Computed values

According to r2SCAN + spin-orbit coupling, LiBiPd2O4 (space group P4/nmm, no. 129) (remark: The undoped crystal's own electrons and holes change the coefficient by 10 μV/K or more up to 10¹⁸ per cm³ at 600 K and up to 10¹⁹ at 900 K, and the second set's often at heavier doping and lower temperature too. Those values, of which some even have their sign reversed, hang on the gap, and on giving electrons and holes the same relaxation time. r2SCAN usually makes a gap too narrow. HSE06 gives these bands a gap of 1.66 eV) has a 300 K intrinsic carrier concentration of 2e+14 cm^-3, a 600 K intrinsic carrier concentration of 1.9e+17 cm^-3 and a 900 K intrinsic carrier concentration of 2.7e+18 cm^-3.

At the r2SCAN + spin-orbit coupling level, holes in KYP2O7 (space group Cmcm) shows a thermoelectric power at 900 K and a carrier density of 1e+18 cm⁻³ of 832 μV K⁻¹, a thermoelectric power at 900 K and a carrier density of 1e+19 cm⁻³ of 634 μV K⁻¹, a thermoelectric power at 900 K and a carrier density of 1e+20 cm⁻³ of 436 μV K⁻¹ and a thermoelectric power at 900 K and a carrier density of 1e+21 cm⁻³ of 239 μV K⁻¹.

According to r2SCAN+rVV10, SrLaAsTe (space group R3m, no. 160) has a one-dimensional r.m.s. amplitude of vibration of strontium atoms at 0 K of 0.044 angstrom, a one-dimensional r.m.s. amplitude of vibration of lanthanum atoms at 0 K of 0.037 angstrom, a one-dimensional r.m.s. amplitude of vibration of arsenic atoms at 0 K of 0.043 angstrom and a one-dimensional r.m.s. amplitude of vibration of tellurium atoms at 0 K of 0.039 angstrom.

According to r2SCAN + spin-orbit coupling, electrons in Ba2TiO4 (barium orthotitanate) (space group I4/mmm, no. 139) has a thermoelectric power at 900 K and a carrier density of 1e+18 cm⁻³ of -642 μV K⁻¹, a thermoelectric power at 900 K and a carrier density of 1e+19 cm⁻³ of -443 μV K⁻¹, a thermoelectric power at 900 K and a carrier density of 1e+20 cm⁻³ of -245 μV K⁻¹ and a thermoelectric power at 900 K and a carrier density of 1e+21 cm⁻³ of -66 μV K⁻¹.

At the r2SCAN+rVV10 level, TlGaI4 (space group P21/c, no. 14) shows an I rms displacement from equilibrium along a, ⟨u_a²⟩^(1/2), at 298 K of 0.223 angstrom, a square root of the b-axis mean-square displacement of I at 298 K of 0.198 angstrom and an rms displacement of I along c at 298 K of 0.198 angstrom.

At the DFT (r2SCAN) level, LuInO3 (space group P63cm, no. 185) (calculated at 600 K) shows a frequency ω at which the normalized cumulative κL of 100 nm grains reaches 50% of 65 cm-1 and a frequency ω at which the normalized cumulative κL of 100 nm grains reaches 90% of 148 cm-1.

At the r2SCAN+U level, NiIrF6 (space group P-31c) shows an average on-site IFC (Ni) of 211 N/m, an average on-site IFC (Ir) of 785 N/m and an average on-site IFC (F) of 152 N/m.

According to r2SCAN and HSE06, Cu2TiF8 (space group C2/m, no. 12) has a largest ωLO among the polar modes of 722 cm-1.

According to HSE06 + spin-orbit coupling, electrons in Sr4SnTe5 (space group I4/mmm, no. 139) has a highest power factor normalised by the relaxation time at 300 K with a Seebeck coefficient of magnitude no less than 100 microvolts per K of 6.6 ×10¹⁰ W/(m K² s) and a highest power factor normalised by the relaxation time at 600 K with a Seebeck coefficient of magnitude no less than 100 microvolts per K of 27 ×10¹⁰ W/(m K² s).

At the DFT (r2SCAN) level, Cu2GeO3 (space group Cc, no. 9) shows a minimum Ge–O interatomic distance of 1.74 angstrom and a minimum Cu–O interatomic distance of 1.86 angstrom.

At the r2SCAN+U level, MgCoGaO4 (space group P4122, no. 91) (calculated at 600 K) shows an a-axis phonon thermal conductivity κph of 21 W/(m K), a lattice thermal conductivity κl in the b direction of 21 W/(m K) and a lattice part of the thermal conductivity along c of 23 W/(m K).

At the r2SCAN + spin-orbit coupling level, Rb2Hg2PdCl8 (space group C2/m, no. 12) (remark: The holes are so heavy that they may hop rather than move in bands, which the calculation assumes) shows an intrinsic thermopower at 900 K of -1012 μV K⁻¹.

According to r2SCAN+rVV10, Sr3P2 (strontium phosphide) (space group I-42d, no. 122) has a one-dimensional r.m.s. amplitude of vibration of strontium atoms at 0 K of 0.045 angstrom and a one-dimensional r.m.s. amplitude of vibration of phosphorus atoms at 0 K of 0.056 angstrom.

According to HSE06 + spin-orbit coupling, holes in Ag2HgSiS4 (space group I-42m, no. 121) has a peak thermoelectric power factor per relaxation time at 300 K of 9.7 ×10¹⁰ W/(m K² s), a peak thermoelectric power factor per relaxation time at 600 K of 26 ×10¹⁰ W/(m K² s) and a peak thermoelectric power factor per relaxation time at 900 K of 41 ×10¹⁰ W/(m K² s).

At the DFT-PBEsol level, Fe6GeSi (space group P4/mmm, no. 123) shows an electron-phonon resistivity at 300 K of 29.0 micro-ohm cm.

According to r2SCAN + spin-orbit coupling, holes in TlHoSe2 (space group R-3m, no. 166) has a peak thermoelectric power factor per relaxation time at 300 K of 2.4 ×10¹⁰ W/(m K² s), a peak thermoelectric power factor per relaxation time at 600 K of 6.6 ×10¹⁰ W/(m K² s) and a peak thermoelectric power factor per relaxation time at 900 K of 12 ×10¹⁰ W/(m K² s).

According to r2SCAN+U, LiCo(SO4)F (space group P-1) has a minimum S–O interatomic distance of 1.47 angstrom, a minimum Li–F interatomic distance of 1.82 angstrom and a minimum Co–F interatomic distance of 1.99 angstrom.

According to r2SCAN + spin-orbit coupling, electrons in TiTa(PO4)3 (space group R3c, no. 161) (remark: The electrons are so heavy that they may hop rather than move in bands, which the calculation assumes) has a peak thermoelectric power factor per relaxation time at 300 K of 7.3 ×10¹⁰ W/(m K² s), a peak thermoelectric power factor per relaxation time at 600 K of 6.3 ×10¹⁰ W/(m K² s) and a peak thermoelectric power factor per relaxation time at 900 K of 5.4 ×10¹⁰ W/(m K² s).

At the DFT (r2SCAN) level, δ-Ni5Ga3 shows an unscreened plasma frequency of 4.1 eV, a root mean square electron velocity on the Fermi surface of 0.40 ×10⁶ m/s, a total density of states at EF (spin up + spin down) of 0.47 per eV per atom, an EPC constant λ of 0.18, a transport e-ph coupling strength (λtr) of 0.21 and a phonon energy ħω where cumulative λtr(ω) reaches λtr/2 of 19 meV.

According to DFT (r2SCAN), Li3Zn2SbO6 (space group C2/m, no. 12) has a one-dimensional r.m.s. amplitude of vibration of lithium atoms at 298 K of 0.150 angstrom, a one-dimensional r.m.s. amplitude of vibration of zinc atoms at 298 K of 0.082 angstrom, a one-dimensional r.m.s. amplitude of vibration of antimony atoms at 298 K of 0.062 angstrom and a one-dimensional r.m.s. amplitude of vibration of oxygen atoms at 298 K of 0.080 angstrom.

According to DFT (r2SCAN), Bi2Cu2O2SeS (space group P4mm, no. 99) has a Bi-projected mean phonon frequency of 90 cm-1, a Cu-projected mean phonon frequency of 91 cm-1, an O-projected mean phonon frequency of 357 cm-1, a Se-projected mean phonon frequency of 126 cm-1 and a S-projected mean phonon frequency of 217 cm-1.

At the r2SCAN+U and PBEsol+U level, Cu2FeSnS4 (space group P-42m) (remark: signs depend on the cell's orientation) shows an e14 of -0.11 C/m² and an e36 of -0.13 C/m².

At the HSE06 + spin-orbit coupling level, electrons in AgGa(SeO4)2 (space group C2/m, no. 12) shows a thermoelectric power at 300 K and a carrier density of 1e+18 cm⁻³ of -383 μV K⁻¹, a thermoelectric power at 300 K and a carrier density of 1e+19 cm⁻³ of -194 μV K⁻¹ and a thermoelectric power at 300 K and a carrier density of 1e+20 cm⁻³ of -59 μV K⁻¹.

At the HSE06 + spin-orbit coupling level, electrons in 2H-copper indium oxide (space group P63/mmc, no. 194) shows a thermoelectric power at 900 K and a carrier density of 1e+18 cm⁻³ of -540 μV K⁻¹, a thermoelectric power at 900 K and a carrier density of 1e+19 cm⁻³ of -343 μV K⁻¹ and a thermoelectric power at 900 K and a carrier density of 1e+20 cm⁻³ of -162 μV K⁻¹.